1. Sr4CuMn2O9 (P1): r2SCAN+U calculated least direct gap 2.11 eV
2. RbNa2Cd2F7 (I4/mmm): HSE06 calculated least direct gap 6.94 eV, calculated band gap with spin-orbit coupling 5.38 eV